Calculated properties

BaCu<sub>4</sub>P<sub>2</sub> (barium copper phosphide) [R-3m, no. 166] | PET-OMat-S (machine-learned potential) | volume 16.8 Å³/atom
LiScZr<sub>2</sub>O<sub>6</sub> (lithium scandium zirconium oxide) [R3, no. 146] | vdW-DF | electron effective mass 2.57 m_e
Re-Fe-Ni-Pd compound Re<sub>3</sub>Fe<sub>7</sub>Ni<sub>2</sub>Pd<sub>2</sub> [P4mm, no. 99] | SevenNet-0 (machine-learned potential) (remark: doubtful: it relaxed to a cell whose proportions differ from the given one's by over 8%) | formation energy -0.05 eV/atom
CaHgGe (calcium mercury germanide) [Pnma, no. 62] | SCAN | density of states within about 0.4 eV of the Fermi level 0.268 states/eV per atom